Crystal  Space group  Case  Method  Result
tetragonal Ba1 Co1 Ga6  #123  -  PBEsol  bulk modulus B_0 75 GPa
ZrCuGe2  P4/nmm  Pd substituting for Cu, 1 in 8  HSE06  density of states within about 0.4 eV of the Fermi energy 0.347 states/eV per atom